Calculated properties

Formula & Symmetry & System & Functional & Result \\
\hline
Ca$_{2}$Sb$_{2}$O$_{2}$Se$_{3}$ & C2/m & mobile holes (h⁺) & HSE06+SOC & (PF/τ)_max (300 K) 5.5 ×10¹⁰ W/(m K² s); (PF/τ)_max (600 K) 19 ×10¹⁰ W/(m K² s); (PF/τ)_max (900 K) 37 ×10¹⁰ W/(m K² s) \\
CdAlSbTe & R3m & mobile holes (h⁺) & HSE06+SOC & maximum power factor per unit relaxation time (PF/τ) for Seebeck magnitudes ≥ 100 μV/K at room temperature 4.2 ×10¹⁰ W/(m K² s) \\